First-principles data

Within hybrid DFT (HSE06), Al on Ti's site next to F on O's site in anatase TiO2 [I41/amd] (charge +1, spin 1/2, about C1 symmetry, nucleus: F with 1 Al at 1.90 Å and 2 Ti at 2.12 to 2.29 Å, part of the defect, 2.6 Å from the atom with the most spin) (remark: a lower, rearranged state exists; in a test radical the isotropic part was over 25% off the all-electron value) is found to have an a_iso(¹⁹F) of 25.9 MHz and an axial component b of the fluorine-19 hyperfine interaction (A∥ = a_iso + 2b) of 23.1 MHz.
The complex formed by Ti substituting for Hf and the F interstitial in monoclinic HfO₂ [P2₁/c] (charge -2, spin 1/2, about C1 symmetry, nucleus: F with 3 Hf at 2.19 to 2.37 Å and 5 O at 2.28 to 2.52 Å, part of the defect, 3.25 Å from the atom with the most spin) was studied in PBEsol on HSE06 geometries (remark: in a test radical the isotropic part was over 25% off the all-electron value), where its a_iso(¹⁹F) equals 3.79 MHz and its axial component b of the fluorine-19 hyperfine interaction (A∥ = a_iso + 2b) equals 3.49 MHz.
F on O's site next to interstitial H in ZrSiO4 [I41/amd] (charge -1, spin 1/2, about C1 symmetry, nucleus: F with 1 Si at 1.96 Å, 1 H at 2.03 Å and 2 Zr at 2.25 to 2.30 Å, part of the defect, 2.3 Å from the atom with the most spin) was studied in r2SCAN on HSE06 geometries (remark: in a test radical the isotropic part was over 25% off the all-electron value), where its a_iso(¹⁹F) equals 18.4 MHz and its axial component b of the fluorine-19 hyperfine interaction (A∥ = a_iso + 2b) equals 15.1 MHz.
The complex formed by Be substituting for Ga and F substituting for O in monoclinic Ga₂O₃ (charge +1, spin 1/2, on the Ga site with 4 O at a mean 1.84 Å and the O site with 3 Ga at a mean 1.91 Å, about C1 symmetry, nucleus: F with 1 Be at 1.71 Å, part of the defect, 2.63 Å from the atom with the most spin) was studied in hybrid DFT (HSE06) (remark: in a test radical the isotropic part was over 25% off the all-electron value), where its a_iso(¹⁹F) equals 8.15 MHz and its axial component b of the fluorine-19 hyperfine interaction (A∥ = a_iso + 2b) equals 18.3 MHz.
The complex formed by F substituting for O and N substituting for O in ordered Hf₀.₅Zr₀.₅O₂ [Pc] (polar orthorhombic phase, Hf and Zr in alternate (001) planes, charge +1, spin 1/2, on the O site with 1 Hf and 2 Zr at a mean 2.11 Å and the O site with 2 Hf and 1 Zr at a mean 2.11 Å, about C1 symmetry, nucleus: F with 2 Zr at 2.14 to 2.29 Å and 1 Hf at 2.31 Å, part of the defect, 2.85 Å from the atom with the most spin) was studied in r2SCAN on HSE06 geometries (remark: this charge is never the stable one; in a test radical the isotropic part was over 25% off the all-electron value), where its a_iso(¹⁹F) equals -9.10 MHz and its axial component b of the fluorine-19 hyperfine interaction (A∥ = a_iso + 2b) equals 1.60 MHz.
Within DD-PBE0 on HSE06 geometries, the complex formed by F substituting for O and F substituting for O in cubic O₃Y₂ [Ia3̄] (charge +1, spin 1/2, about C1 symmetry, nucleus: F with 4 Y at 2.29 to 2.42 Å, part of the defect, 2.42 Å from the atom with the most spin) (remark: this charge is never the stable one) is found to have an a_iso(¹⁹F) of 204 MHz, an axial component b of the fluorine-19 hyperfine interaction (A∥ = a_iso + 2b) of 27.3 MHz and a Voronoi spin population of the atom of 0.093 electrons.
Within r2SCAN on HSE06 geometries, the complex formed by Cl substituting for C and the F interstitial in 4H-CSi (4H polytype, charge -1, spin 1/2, on the hexagonal site of C, about C1 symmetry, nucleus: F with 1 Si at 1.77 Å, part of the defect, 2.84 Å from the atom with the most spin) (remark: in a test radical the isotropic part was over 25% off the all-electron value) is found to have an a_iso(¹⁹F) of -2.13 MHz and an axial component b of the fluorine-19 hyperfine interaction (A∥ = a_iso + 2b) of 1.38 MHz.
F on O's site next to Hf on Al's site in alpha-Al2O3 [R-3c] (charge -1, spin 1/2, about C1 symmetry, nucleus: F with 1 Al at 1.76 Å and 1 Hf at 2.11 Å, part of the defect, 2.11 Å from the atom with the most spin) was studied in hybrid DFT (HSE06) (remark: in a test radical the isotropic part was over 25% off the all-electron value), where its a_iso(¹⁹F) equals 73.9 MHz and its axial component b of the fluorine-19 hyperfine interaction (A∥ = a_iso + 2b) equals 64.5 MHz.
The complex formed by F substituting for O and N substituting for O in tetragonal GeO₂ (charge +1, spin 1/2, about C2v symmetry, nucleus: F with 3 Ge at 2.01 to 2.07 Å, part of the defect, 2.46 Å from the atom with the most spin) was studied in r2SCAN on HSE06 geometries (remark: in a test radical the isotropic part was over 25% off the all-electron value), where its a_iso(¹⁹F) equals -35.9 MHz and its axial component b of the fluorine-19 hyperfine interaction (A∥ = a_iso + 2b) equals 4.11 MHz.
Within r2SCAN on HSE06 geometries, the complex formed by Ca substituting for Ga and F substituting for N in wurtzite GaN (charge 0, spin 1/2, about C1 symmetry, nucleus: F with 2 Ga at 1.96 to 1.98 Å and 1 Ca at 2.18 Å, part of the defect, 2.65 Å from the atom with the most spin) (remark: this charge is never the stable one; in a test radical the isotropic part was over 25% off the all-electron value) is found to have an a_iso(¹⁹F) of 804 MHz and an axial component b of the fluorine-19 hyperfine interaction (A∥ = a_iso + 2b) of 82.5 MHz.